First-principles data

## Sc₆Bi₃TeS₂ (C2/m)
r²SCAN results
average distance from Te to its 6 nearest neighbors: 2.910 Å
average distance from S to its 6 nearest neighbors: 2.689 Å

## ordered BiAsSe₂Te₀.₅S₀.₅ (P2/m)
rev-vdW-DF2 results
average distance from Te to its 6 nearest neighbors: 3.080 Å
average distance from S to its 6 nearest neighbors: 2.961 Å

## Pb₆STe₅ (C2/m)
HSE06 results
average distance from Te to its 6 nearest neighbors: 3.245 Å

## ordered PbSe₀.₃₇₅Te₀.₁₂₅S₀.₅ (Pm)
r²SCAN results
average distance from Te to its 6 nearest neighbors: 3.153 Å
average distance from S to its 6 nearest neighbors: 3.034 Å

## ordered Pd₃Te₀.₂₅Se₀.₂₅S₀.₅ (Imm2)
PBEsol results
average distance from Te to its 6 nearest neighbors: 2.528 Å

## Tl4Ga4S6TeSe (Cm)
r²SCAN results
average distance from Te to its 6 nearest neighbors: 3.153 Å
average distance from Se to its 6 nearest neighbors: 3.127 Å

## Ca2MgTeS2 (Immm)
HSE06 results
average distance from Te to its 6 nearest neighbors: 3.003 Å

## ordered GeSe₀.₂₅Te₀.₁₂₅S₀.₆₂₅ (Cm)
PBEsol results
average distance from Te to its 6 nearest neighbors: 2.832 Å
average distance from S to its 6 nearest neighbors: 2.785 Å